First-principles data

We ran r2SCAN+rVV10 on HfMgN₂ in R3̄m (temperature: 300) and found that its lattice thermal conductivity along c at 300 K by the Boltzmann equation in r2SCAN is 13.50 W/(m K).

We ran r²SCAN on sillimanite (Al2SiO5) in Pnma (temperature: 300) and found that its lattice thermal conductivity along c at 300 K by the Boltzmann equation in r2SCAN is 28.93 W/(m K). In experiments on Al2SiO5 (Pnma), the thermal conductivity is 9.1 W/(m K) (sillimanite, dense, approximate).

When BeZn₃Se₄ in I4̄2m (temperature: 300) is calculated with r²SCAN, the lattice thermal conductivity along c at 300 K by the Boltzmann equation in r2SCAN is 14.59 W/(m K).

We ran r2SCAN+rVV10 on Cd5SeS4 in I-4 (temperature: 300) and found that its lattice thermal conductivity along c at 300 K by the Boltzmann equation in r2SCAN is 6.85 W/(m K).

When Cu2InGaTe4 in I-42m (temperature: 300) is calculated with r²SCAN, the lattice thermal conductivity along c at 300 K by the Boltzmann equation in r2SCAN is 7.47 W/(m K).

We ran r²SCAN on half-Heusler titanium nickel tin (temperature: 300, grain: 1) and found that its lattice thermal conductivity along c at 300 K by the Boltzmann equation in r2SCAN is 17.69 W/(m K). Measurements on it find a thermal conductivity of 8 W/(m K) (half-Heusler, polycrystal, 298 K, approximate, total, arc melted and annealed, steady state).

We ran r²SCAN on Sr₂SiS₄ in P2₁ (temperature: 300) and found that its lattice thermal conductivity along c at 300 K by the Boltzmann equation in r2SCAN is 0.94 W/(m K).

When MgAg₂GeS₄ in Pc (temperature: 300) is calculated with r²SCAN, the lattice thermal conductivity along c at 300 K by the Boltzmann equation in r2SCAN is 0.58 W/(m K).